Computed values

Compound, Symmetry, System, Functional, Remark, Work function φ [eV]
tetragonal SrMgPd2Ga(100) surface, I-4m2, 4.2 Å slab, r2SCAN+SOC, -, 3.13
NbTe2, P63/mmc, "sheet, 2 layers", DFT-LDA, doubtful, 5.40
tetragonal MoIr8(100) surface, I4/mmm, 12.2 Å slab, DFT (PBEsol), -, 4.93
Ti4In3, -, "(0001)-cut slab, ~12 Å thick ({0001} of the parent hexagonal lattice), outermost In replaced by Ga", optB88-vdW, -, 3.90
tetragonal CrGeO4(100) surface, I4_1md, 9.3 Å slab, DFT (PBEsol), -, 5.85
hexagonal CoSn8(10-10) surface, P-62m, 20.8 Å slab, vdW-DF3-opt1, -, 4.44
rhombohedral Ag4Cu(0001) surface, R-3m, 11.4 Å slab, DFT (PBEsol), -, 4.68
Sc6Ag5Sn, Immm, "(001) surface, 21.7 Å film", r2SCAN+D3(BJ), -, 3.71